First-principles data

ωB97X-D3(BJ) run on exit-channel complex of the gas-phase TiBr4 + AlI3 → TiBr3I + AlBrI2 ligand exchange, multiplicity: singlet finished: distance between the Ti and Br atoms whose bond is broken in the reaction = 2.60 Å, Ti-Br Mayer bond order (bond broken by the reaction) = 0.65, distance between the Al and I atoms whose bond is broken in the reaction = 4.38 Å, Al-I Mayer bond order (bond broken by the reaction) = 0.00, Ti-I internuclear distance for the bond formed in going from reactants to products = 2.47 Å, Mayer bond order of the Ti–I bond formed in the reaction = 1.50
ωB97X-D3(BJ) run on the transition state of the gas-phase ligand exchange TiBr4 + SiH2Cl2 → TiHBr3 + SiHBrCl2, singlet path finished: Ti···Br separation in the bond undergoing cleavage = 2.52 Å, MBO(Ti–Br) for the breaking bond = 0.70, Si···H separation in the bond undergoing cleavage = 1.60 Å, MBO(Si–H) for the breaking bond = 0.47, length of the forming Ti–H bond = 1.76 Å, Mayer bond order of the developing titanium–hydrogen bond = 0.45